Simulation summary

low-density non-crystalline InGaZnO₄ (mass density 5.24 g/cm³), H atom (neighbours Zn at 1.76 Å (which has 4 O); nearest O at 2.39 and 2.56 Å) with the most spin in its sphere at interstitial H (charge 0; as H on metal; nearest metals Zn at 1.8 Å, Ga at 3.1 Å, Zn at 3.2 Å, In at 3.2 Å and In at 3.3 Å) / HSE06 on r²SCAN geometries (remark: a learned potential made the glass; this form is never the stable one in HSE06) / isotropic ¹H hyperfine coupling 1113 MHz / principal ¹H hyperfine value (smallest in size) 1109 MHz / principal ¹H hyperfine value (middle in size) 1114 MHz / principal ¹H hyperfine value (largest in size) 1115 MHz